Calculated properties

Task: estimate the r2SCAN with HSE06 band edges result for O vacancy in Cd4Al6MoO16 (space group I-43m) (site 24g at 0.14 0.14 0.57) (remark: further charges may be stable).
Answer: unpaired electrons (charge +2) 0.00, unpaired electrons (charge +1) 1 and unpaired electrons (charge 0) 0.00

Q: What does r2SCAN meta-GGA give for the Al_{Si}–As_{Si} center in silicon-I?
A: The lowest energy found relative to the nearest pair (charge 0, 3.85 Å apart) is 0.51 eV, the lowest energy found relative to the nearest pair (charge 0, 4.52 Å apart) is 0.56 eV and the lowest energy found relative to the nearest pair (charge 0, 5.45 Å apart) is 0.59 eV.

Q: What does r2SCAN meta-GGA give for the (010) surface of Ca3Si8P14 (space group P21/c) (ending in Ca over P, from the bulk band edges)?
A: The electron affinity is 2.85 eV.

Task: estimate the HSE06 hybrid DFT result for interstitial Zn in anatase TiO2 (space group I41/amd) (remark: further charges may be stable).
Answer: transition level above valence band (+2/+1) 3.66 eV, transition level below conduction band (+2/+1) 0.02 eV, transition level above valence band (+1/0) 3.68 eV and transition level below conduction band (+1/0) 0.00 eV

Q: What does r2SCAN+rVV10 with HSE06 band edges give for V_{Se} in HgCdSeS (space group R3m) (optimal growth conditions for forming the defect) (remark: further charges may be stable)?
A: The formation energy with Fermi level in mid gap is 0.92 eV.

Task: estimate the r2SCAN meta-GGA result for C15 UMn2(100) (terminated by a half layer of U over 2 Mn).
Answer: work function 3.48 eV

Q: What does r2SCAN meta-GGA give for Cu9O2(PO4)4(OH)2(01-1) (space group P-1) (terminated by O over Cu)?
A: The outer atoms move out from slab middle (O) is -0.08 Å.

Task: estimate the r2SCAN meta-GGA result for Sn migration by the vacancy mechanism in GeO2 (space group P42/mnm) (rutile, on Ge's site, paired with a vacancy of Ge, charge -4).
Answer: migration barrier (along [0 0 1]) 2.92 eV, top of the highest hop in which the guest moves 2.92 eV and upper bound on the migration barrier (in all three dimensions) 3.05 eV

Q: What does r2SCAN meta-GGA give for an isolated As impurity in WGe2 (tungsten digermanide) (space group I4/mmm) (remark: it replaces Ge; with a chemical potential of 0.0 eV for the replaced atom)?
A: The heat of solution from its element is 0.29 eV.

Q: What does r2SCAN with HSE06 band edges give for V_{Sr} in strontium molybdenum nitride SrMoN3 (space group P1) (Wyckoff site 1a, x = 0.06, y = 0.54, z = 0.47) (remark: further charges may be stable)?
A: The unpaired electrons (charge -1) is 1 and the unpaired electrons (charge -2) is 0.00.

Q: What does r2SCAN with HSE06 band edges give for Ca_{Ba} in Ba2CaTeO6 (space group Fm-3m)?
A: The unpaired electrons (charge +1) is 1, the unpaired electrons (charge 0) is 0.00 and the unpaired electrons (charge -2) is 0.00.

Q: What does r2SCAN+rVV10 with HSE06 band edges give for Li_{Mg} in silver magnesium aluminum telluride AgMg2AlTe4 (space group I-42m) (remark: further charges may be stable)?
A: The unpaired electrons (charge 0) is 1 and the unpaired electrons (charge -1) is 0.00.